Relaxed structures from a DFT study of interstitial Cu at the Ga core of the perfect 60° dislocation in GaAs (F-43m)

They can include metastable forms and reference structures, such as a clean host or a free molecule. Learned potentials proposed many of the starting structures, and made any amorphous part.

The defect in the dipole's cell (As288CuGa288, charge -3), relaxed in r2SCAN:
577
Lattice="18.9511 -19.7375 -0.8986 22.6495 19.7375 0.508 0 0 16.0337" pbc="T T T"
As 24.787 -0.426 -0.185
Ga 27.027 0.475 -0.204
As 23.008 -3.709 0.023
Ga 18.331 -2.885 0.007
Ga 25.315 -2.857 0.028
Ga 23.174 -6.169 0.146
As 16.095 -3.761 0.09
As 20.646 -16.858 0.199
Ga 16.089 -16.054 0.248
Ga 23.022 -16.023 0.201
As 23.188 -13.555 0.234
As 25.607 -10.265 0.233
Ga 20.918 -9.456 0.223
As 20.867 -6.996 0.167
As 27.962 -6.896 0.211
Ga 16.259 -6.204 0.225
As 30.351 -3.368 0.186
As 16.265 -13.595 0.318
Ga 18.563 -12.751 0.26
Ga 25.551 -12.756 0.252
As 18.615 -10.293 0.265
Ga 27.954 -9.412 0.273
Ga 30.304 -5.923 0.273
Ga 14.055 -9.499 0.383
As 14.005 -7.072 0.389
Ga 11.647 -3.025 0.415
As 11.143 -0.65 0.387
As 11.774 -10.31 0.51
Ga 32.95 -2.619 0.459
As 33.473 -0.205 0.479
Ga 9.473 -6.377 0.62
As 40.452 -0.438 0.631
Ga 35.872 0.42 0.605
As 7.162 -7.057 0.726
As 9.473 -3.992 0.742
As 36.439 2.851 0.804
Ga 5.178 -2.857 0.872
Ga 1.21 0.441 1.031
Ga 32.132 3.913 0.963
Ga 34.419 7.013 0.952
As 5.725 -0.439 1.065
Ga 8.145 0.331 1.065
As 8.825 2.748 1.138
As 32.111 6.317 1.065
Ga 29.813 10.268 1.17
As 29.881 3.106 1.272
Ga 11.357 3.46 1.271
As 11.315 6.012 1.255
Ga 13.652 6.938 1.334
Ga 27.556 7.087 1.286
As 13.657 9.459 1.278
As 27.513 9.507 1.285
Ga 16.006 10.282 1.347
As 16.069 12.765 1.336
Ga 25.334 13.59 1.346
As 18.406 6.148 1.422
As 25.309 6.183 1.388
Ga 20.715 6.976 1.425
As 20.672 9.438 1.384
Ga 22.978 10.275 1.363
As 23.033 12.734 1.377
Ga 18.43 13.562 1.385
As 18.635 16.022 1.43
As 25.512 16.042 1.413
Ga 21.004 16.864 1.448
As 16.25 2.835 1.479
Ga 18.557 3.682 1.516
Ga 25.447 3.729 1.464
As 14.443 -0.546 1.554
As 23.202 2.859 1.55
Ga 16.67 0.385 1.685
As 21.344 -0.444 1.781
Ga 23.602 0.416 1.78
Ga 30.255 0.723 1.817
As 28.141 -0.354 1.913
As 19.513 -3.722 2.033
Ga 21.79 -2.884 1.999
As 26.591 -3.656 2.077
Ga 14.93 -2.935 2.076
Ga 28.931 -2.725 2.118
As 17.192 -16.887 2.238
Ga 19.523 -16.029 2.21
Ga 22.03 -12.736 2.238
As 22.086 -10.271 2.23
Ga 24.416 -9.45 2.227
As 17.412 -7.023 2.229
As 24.381 -6.979 2.167
Ga 19.69 -6.177 2.163
Ga 26.707 -6.125 2.191
As 19.702 -13.569 2.257
Ga 15.157 -12.754 2.336
As 29.119 -10.303 2.296
Ga 17.469 -9.472 2.275
As 31.479 -6.863 2.302
As 15.188 -10.313 2.372
Ga 12.865 -6.278 2.412
Ga 33.865 -6.103 2.434
As 12.749 -3.863 2.399
Ga 10.63 -9.539 2.538
As 34.039 -3.629 2.459
Ga 36.467 -2.853 2.539
As 10.609 -7.136 2.597
As 36.99 -0.426 2.602
Ga 39.36 0.412 2.637
Ga 32.537 0.658 2.621
Ga 6.076 -6.213 2.755
Ga 8.466 -3.097 2.789
Ga 35.42 3.744 2.835
As 6.165 -3.779 2.851
As 35.521 6.18 2.934
As 2.298 -0.412 3.024
As 33.136 3.031 2.962
As 9.056 -0.729 3.093
Ga 4.666 0.439 3.065
As 5.21 2.869 3.1
Ga 7.654 3.627 3.136
Ga 30.985 7.087 3.094
As 7.761 6.12 3.162
Ga 10.139 6.907 3.237
As 30.958 9.498 3.152
As 12.666 2.708 3.315
Ga 28.762 3.898 3.269
As 28.697 6.313 3.276
Ga 12.489 10.347 3.259
Ga 26.395 10.304 3.306
As 26.426 12.742 3.336
Ga 13.145 0.235 3.435
Ga 14.987 3.64 3.437
As 14.877 6.127 3.364
As 21.882 6.154 3.439
Ga 17.209 6.965 3.409
Ga 24.166 6.998 3.393
As 17.182 9.439 3.359
As 24.113 9.451 3.364
Ga 19.513 10.26 3.384
As 19.579 12.724 3.385
Ga 21.907 13.561 3.388
As 22.113 16.019 3.439
Ga 24.443 16.894 3.429
As 26.585 2.913 3.49
Ga 22.043 3.696 3.538
As 19.763 2.854 3.551
As 17.89 -0.448 3.739
Ga 20.152 0.406 3.746
Ga 26.982 0.49 3.841
As 24.764 -0.434 3.85
As 23.008 -3.711 4.034
Ga 18.331 -2.884 4.016
Ga 25.316 -2.864 4.042
As 16.096 -3.761 4.099
As 20.65 -16.856 4.204
Ga 23.025 -16.023 4.208
As 23.189 -13.555 4.242
As 25.607 -10.268 4.242
Ga 20.917 -9.457 4.232
As 20.866 -6.997 4.176
As 27.96 -6.907 4.219
Ga 16.259 -6.204 4.234
Ga 23.173 -6.172 4.156
As 30.345 -3.413 4.189
Ga 16.104 -16.052 4.259
As 16.264 -13.594 4.327
Ga 18.565 -12.751 4.269
Ga 25.552 -12.758 4.261
As 18.614 -10.293 4.274
Ga 27.954 -9.421 4.282
Ga 30.307 -5.958 4.278
Ga 14.057 -9.498 4.392
As 14.006 -7.072 4.398
Ga 11.646 -3.027 4.423
As 11.142 -0.652 4.396
As 11.776 -10.309 4.519
Ga 32.921 -2.725 4.457
Ga 9.472 -6.38 4.629
As 40.474 -0.441 4.619
As 33.552 -0.314 4.597
Ga 35.948 0.421 4.63
As 7.16 -7.06 4.736
As 9.472 -3.994 4.751
As 36.448 2.856 4.826
Ga 5.178 -2.854 4.879
Ga 1.226 0.441 5.029
Ga 32.132 3.93 5.011
Ga 34.429 7.016 4.963
As 5.724 -0.437 5.073
Ga 8.144 0.332 5.073
As 8.825 2.748 5.146
As 32.12 6.331 5.076
Ga 29.812 10.265 5.18
As 29.88 3.137 5.27
Ga 11.356 3.459 5.279
As 11.314 6.011 5.263
Ga 13.651 6.935 5.342
Ga 27.566 7.058 5.307
As 13.657 9.454 5.285
As 27.519 9.486 5.296
As 16.075 12.748 5.337
Ga 25.332 13.596 5.349
As 18.404 6.147 5.43
As 25.309 6.182 5.401
Ga 20.713 6.977 5.433
As 20.67 9.438 5.391
Ga 16.008 10.269 5.353
Ga 22.976 10.276 5.371
As 23.032 12.735 5.385
Ga 18.434 13.554 5.389
As 18.647 16.014 5.43
As 25.512 16.047 5.419
As 16.248 2.835 5.488
Ga 18.555 3.682 5.526
Ga 25.458 3.733 5.488
Ga 21.016 16.861 5.452
As 14.441 -0.546 5.562
As 23.211 2.859 5.565
Ga 16.668 0.385 5.694
As 21.342 -0.443 5.8
Ga 23.599 0.416 5.814
As 28.274 -0.351 5.851
As 19.513 -3.721 6.043
Ga 21.79 -2.883 6.011
Ga 30.308 0.875 5.988
As 26.608 -3.646 6.087
Ga 14.929 -2.935 6.085
Ga 28.968 -2.754 6.139
As 17.208 -16.884 6.246
Ga 19.535 -16.026 6.217
Ga 22.034 -12.733 6.247
As 22.09 -10.268 6.238
Ga 24.42 -9.446 6.236
As 17.413 -7.022 6.238
As 24.388 -6.973 6.175
Ga 19.69 -6.176 6.172
Ga 26.717 -6.121 6.201
As 19.707 -13.566 6.265
Ga 15.163 -12.75 6.349
As 29.118 -10.308 6.306
Ga 17.471 -9.471 6.284
As 31.479 -6.877 6.313
As 15.19 -10.311 6.382
Ga 12.865 -6.278 6.42
Ga 33.869 -6.134 6.432
As 12.749 -3.863 6.407
Ga 10.631 -9.541 6.548
As 34.051 -3.666 6.455
Ga 36.485 -2.871 6.54
As 10.61 -7.137 6.606
As 37.068 -0.449 6.598
Ga 39.415 0.411 6.631
Ga 32.623 0.683 6.649
Ga 6.075 -6.209 6.761
Ga 8.465 -3.095 6.797
As 6.163 -3.775 6.859
Ga 35.436 3.757 6.86
As 35.525 6.188 6.949
As 2.297 -0.411 7.033
As 33.149 3.054 6.997
As 9.054 -0.727 7.101
Ga 4.665 0.439 7.074
As 5.209 2.869 7.109
Ga 7.653 3.626 7.145
Ga 30.989 7.085 7.114
As 7.76 6.118 7.171
Ga 10.138 6.903 7.246
As 30.959 9.496 7.161
As 12.665 2.709 7.324
As 28.713 6.28 7.297
Ga 12.489 10.336 7.269
Ga 26.389 10.317 7.301
As 26.423 12.752 7.338
Ga 13.144 0.237 7.443
Ga 14.985 3.64 7.446
Ga 28.807 3.854 7.359
As 14.876 6.127 7.373
As 21.879 6.157 7.446
Ga 17.209 6.962 7.418
Ga 24.162 6.999 7.404
As 17.183 9.435 7.368
As 24.111 9.453 7.371
Ga 19.513 10.259 7.393
As 19.58 12.723 7.394
Ga 21.907 13.562 7.397
As 22.115 16.02 7.449
Ga 24.445 16.894 7.438
As 26.61 2.902 7.5
Ga 22.044 3.699 7.547
As 19.763 2.857 7.559
As 17.884 -0.448 7.748
As 24.844 -0.422 7.842
Ga 20.143 0.407 7.757
Ga 27.095 0.486 7.84
As 23.017 -3.704 8.041
Ga 18.33 -2.884 8.025
As 16.095 -3.761 8.107
Ga 25.329 -2.861 8.056
As 20.651 -16.856 8.216
Ga 23.025 -16.023 8.218
Ga 20.92 -9.454 8.24
As 20.87 -6.993 8.184
As 27.961 -6.906 8.23
Ga 16.259 -6.204 8.243
Ga 23.178 -6.166 8.164
As 30.357 -3.418 8.211
Ga 16.116 -16.05 8.269
As 16.271 -13.592 8.337
As 23.189 -13.555 8.251
Ga 25.552 -12.758 8.27
Ga 18.57 -12.748 8.278
As 18.618 -10.29 8.283
As 25.607 -10.268 8.251
Ga 27.954 -9.42 8.292
Ga 30.311 -5.962 8.29
Ga 14.055 -9.5 8.402
As 14.005 -7.073 8.407
Ga 11.646 -3.025 8.431
As 11.14 -0.65 8.405
As 11.774 -10.314 8.529
Ga 32.943 -2.764 8.452
As 33.691 -0.39 8.51
Ga 9.473 -6.376 8.636
As 40.478 -0.44 8.638
Ga 36.039 0.412 8.613
As 7.16 -7.052 8.741
As 9.472 -3.991 8.759
As 36.466 2.856 8.837
Ga 5.177 -2.855 8.889
Ga 1.228 0.441 9.043
Ga 34.422 7.008 8.982
As 5.721 -0.437 9.084
Ga 8.141 0.332 9.083
Ga 32.092 3.907 9.063
As 32.113 6.314 9.091
As 8.823 2.747 9.156
Ga 29.811 10.274 9.185
Ga 11.355 3.458 9.288
As 11.313 6.01 9.273
Ga 27.552 7.094 9.288
As 13.656 9.453 9.297
As 27.511 9.513 9.287
As 16.075 12.743 9.347
As 29.887 3.015 9.364
As 18.404 6.15 9.441
As 25.312 6.176 9.401
Ga 13.65 6.934 9.352
Ga 20.713 6.978 9.443
As 20.67 9.44 9.401
Ga 16.009 10.266 9.361
Ga 22.976 10.278 9.38
As 23.031 12.737 9.395
Ga 18.433 13.551 9.398
Ga 25.333 13.593 9.36
As 18.648 16.011 9.443
As 25.511 16.046 9.43
As 16.248 2.837 9.496
Ga 18.555 3.685 9.534
Ga 25.471 3.721 9.503
Ga 21.016 16.863 9.461
As 14.44 -0.544 9.571
As 23.217 2.86 9.565
Ga 16.666 0.387 9.702
As 21.361 -0.439 9.791
Ga 23.625 0.417 9.797
As 28.317 -0.35 9.887
As 19.517 -3.718 10.05
Ga 21.795 -2.88 10.017
As 26.607 -3.651 10.098
Ga 14.93 -2.932 10.093
Ga 19.53 -16.027 10.229
As 22.089 -10.269 10.247
Ga 24.418 -9.447 10.245
As 17.415 -7.02 10.246
As 24.385 -6.975 10.184
Ga 19.693 -6.173 10.18
Ga 26.712 -6.121 10.212
Ga 28.961 -2.742 10.155
As 17.203 -16.886 10.262
As 19.706 -13.567 10.275
Ga 22.032 -12.734 10.256
As 29.118 -10.305 10.316
Ga 17.473 -9.468 10.293
As 31.478 -6.87 10.329
Ga 15.166 -12.748 10.358
As 15.193 -10.308 10.39
Ga 12.867 -6.273 10.428
Ga 33.869 -6.131 10.442
As 12.75 -3.859 10.415
Ga 30.368 0.776 10.418
As 34.052 -3.669 10.471
Ga 36.479 -2.865 10.548
Ga 32.738 0.608 10.49
Ga 10.634 -9.531 10.555
As 10.612 -7.129 10.613
As 37.056 -0.445 10.632
Ga 39.402 0.41 10.648
Ga 6.075 -6.211 10.771
Ga 8.465 -3.096 10.806
As 6.163 -3.777 10.868
Ga 35.434 3.753 10.876
As 2.292 -0.411 11.049
As 33.168 3.012 10.998
As 35.532 6.186 10.958
As 9.054 -0.727 11.11
Ga 4.661 0.438 11.086
As 5.208 2.868 11.12
Ga 30.981 7.106 11.115
Ga 7.652 3.626 11.154
As 7.759 6.119 11.181
As 30.962 9.514 11.165
As 12.666 2.709 11.333
Ga 28.788 3.975 11.304
As 28.684 6.371 11.284
Ga 10.138 6.905 11.256
Ga 12.488 10.342 11.28
Ga 26.392 10.309 11.314
As 26.425 12.747 11.348
As 14.876 6.129 11.383
Ga 17.208 6.967 11.429
Ga 24.168 6.997 11.406
As 17.181 9.442 11.382
As 24.113 9.451 11.378
Ga 19.512 10.262 11.403
As 19.577 12.726 11.406
Ga 21.905 13.564 11.407
Ga 24.441 16.894 11.449
Ga 13.144 0.237 11.452
As 26.631 2.906 11.503
Ga 14.986 3.642 11.455
Ga 22.046 3.696 11.549
As 21.883 6.155 11.453
As 22.11 16.022 11.462
As 19.765 2.857 11.563
As 17.892 -0.446 11.751
As 24.807 -0.419 11.848
Ga 20.155 0.408 11.753
Ga 27.062 0.46 11.826
As 23.014 -3.705 12.049
Ga 18.332 -2.882 12.031
As 16.097 -3.758 12.115
Ga 25.323 -2.852 12.059
As 20.648 -16.858 12.226
Ga 23.022 -16.023 12.228
Ga 20.919 -9.455 12.249
As 20.869 -6.994 12.192
As 27.964 -6.899 12.239
Ga 23.176 -6.166 12.173
As 30.362 -3.391 12.217
Ga 16.093 -16.057 12.281
As 16.267 -13.597 12.346
As 23.188 -13.555 12.26
Ga 18.565 -12.751 12.287
Ga 25.551 -12.756 12.279
As 18.616 -10.292 12.291
As 25.608 -10.265 12.259
Ga 27.954 -9.413 12.301
Ga 16.262 -6.2 12.25
Ga 30.308 -5.933 12.302
Ga 14.06 -9.492 12.41
As 14.009 -7.067 12.414
Ga 11.647 -3.025 12.44
As 11.14 -0.649 12.414
As 11.78 -10.299 12.534
Ga 32.967 -2.682 12.452
As 33.596 -0.316 12.546
Ga 9.473 -6.376 12.646
Ga 35.944 0.398 12.633
As 40.459 -0.437 12.66
As 7.161 -7.054 12.752
As 9.473 -3.992 12.767
Ga 5.176 -2.856 12.898
As 36.448 2.842 12.856
Ga 30.477 0.839 12.97
Ga 34.428 7.026 12.984
As 5.72 -0.438 13.094
Ga 8.141 0.332 13.092
Ga 1.215 0.44 13.058
Ga 32.13 3.935 13.06
As 32.122 6.34 13.083
As 8.824 2.748 13.164
Ga 29.812 10.271 13.196
As 29.856 3.204 13.299
Ga 11.357 3.46 13.297
As 11.314 6.012 13.282
Ga 27.552 7.091 13.317
As 13.656 9.459 13.307
As 27.512 9.511 13.31
As 18.406 6.15 13.448
As 25.31 6.177 13.41
Ga 13.651 6.939 13.362
Ga 20.715 6.978 13.449
As 20.671 9.44 13.409
Ga 16.006 10.28 13.376
Ga 22.978 10.277 13.388
As 23.031 12.735 13.403
As 16.068 12.762 13.368
Ga 18.429 13.561 13.41
Ga 25.333 13.592 13.368
As 25.51 16.045 13.439
As 16.25 2.836 13.503
Ga 18.556 3.684 13.54
Ga 25.466 3.721 13.484
As 18.636 16.02 13.458
Ga 21.006 16.865 13.474
As 14.444 -0.545 13.578
As 23.212 2.861 13.572
Ga 16.672 0.386 13.708
As 21.344 -0.442 13.801
Ga 23.602 0.416 13.802
As 28.334 -0.267 13.908
Ga 21.79 -2.882 14.023
As 19.513 -3.72 14.058
As 26.611 -3.626 14.101
Ga 14.93 -2.933 14.101
Ga 28.954 -2.683 14.143
Ga 19.525 -16.029 14.237
As 24.39 -6.968 14.192
Ga 19.691 -6.175 14.188
Ga 26.718 -6.103 14.217
As 17.197 -16.889 14.269
As 19.704 -13.568 14.283
Ga 22.031 -12.733 14.264
As 22.09 -10.267 14.255
As 29.12 -10.301 14.324
Ga 17.472 -9.469 14.301
Ga 24.42 -9.442 14.253
As 17.414 -7.02 14.255
As 31.478 -6.854 14.336
Ga 15.159 -12.748 14.364
As 15.191 -10.308 14.398
Ga 12.866 -6.276 14.437
As 12.75 -3.861 14.424
Cu 32.647 0.689 14.406
Ga 33.863 -6.088 14.463
As 34.029 -3.616 14.497
Ga 10.631 -9.537 14.563
As 10.611 -7.134 14.622
Ga 36.461 -2.852 14.564
As 37.008 -0.432 14.651
Ga 39.365 0.409 14.668
Ga 6.076 -6.211 14.78
Ga 8.466 -3.096 14.814
As 6.165 -3.777 14.876
Ga 35.369 3.755 14.87
As 33.127 2.954 14.987
As 35.526 6.187 14.961
As 9.057 -0.728 15.118
As 2.29 -0.413 15.058
Ga 4.66 0.438 15.095
As 5.208 2.868 15.128
Ga 30.985 7.089 15.119
Ga 7.653 3.627 15.162
As 7.76 6.12 15.189
As 30.959 9.5 15.176
As 12.667 2.709 15.341
Ga 28.769 3.908 15.33
As 28.693 6.324 15.306
Ga 10.139 6.908 15.264
Ga 26.39 10.315 15.327
Ga 12.488 10.354 15.288
As 14.878 6.128 15.39
Ga 17.21 6.968 15.436
Ga 24.166 6.996 15.414
As 17.182 9.443 15.389
As 24.113 9.451 15.387
Ga 19.513 10.263 15.411
As 19.577 12.727 15.414
As 26.425 12.75 15.359
Ga 21.905 13.563 15.415
Ga 13.148 0.237 15.46
Ga 30.629 0.365 15.457
As 26.592 2.908 15.512
Ga 14.988 3.641 15.463
As 21.881 6.155 15.462
As 22.108 16.021 15.47
Ga 24.44 16.891 15.458
As 19.763 2.855 15.572
Ga 22.043 3.697 15.555
As 17.888 -0.449 15.762
Ga 20.149 0.406 15.765
